First-principles data

Fe1 Pt1 Rh6 [P4/mmm], Au_Fe defect, 1 out of 4
functional: MACE-MPA-0 (machine-learned potential)
energy of substitution: 0.82 eV

Cu2 Ni3 Y1 [P6/mmm], Co_Cu defect, 1 out of 12
functional: PET-OMat-S (machine-learned potential)
energy of substitution: 0.23 eV

wurtz-stannite MgCu2SiS4, Cr_Cu defect, 1 out of 8
functional: PET-OMat-S (machine-learned potential)
energy of substitution: 0.90 eV

Cd1 Hg1 S1 Se1 [Pm], Zn_Cd defect (site 1 of 2), 1 out of 8
functional: HSE06
energy of substitution: -0.22 eV

F6 Mg1 Sn1 [R-3], Bi_Sn defect, 1 out of 4
functional: PET-OMat-S+D3(BJ) (machine-learned potential)
energy of substitution: 2.68 eV

Ag2 Au1 Sn1 [P4/mmm], Cu_Ag defect, 1 out of 16
functional: r2SCAN
energy of substitution: 0.30 eV

ilmenite-type CaSnO3, Co_Sn defect, 1 out of 8
functional: r2SCAN
energy of substitution: 3.75 eV

Ta5Si3 [Fmmm], Pd substituting for Si (9-fold site), 1 in 12
functional: PBEsol
energy of substitution: 1.57 eV

C15 NbCr2 [Fd-3m], Ir substituting for Cr, 1 in 16
functional: PBEsol
energy of substitution: -0.79 eV

H2 I1 Na1 [P21/m], Te_I defect, 1 out of 8
functional: rev-vdW-DF2
energy of substitution: 2.77 eV

La6 Pd1 Rh4 [I-42m], Ni_Pd defect, 1 out of 4
functional: r2SCAN
energy of substitution: 1.00 eV

Ba1 Ge1 Si1 Zn2 [I4mm], La_Ba defect, 1 out of 5
functional: r2SCAN+D3(BJ)
energy of substitution: -0.27 eV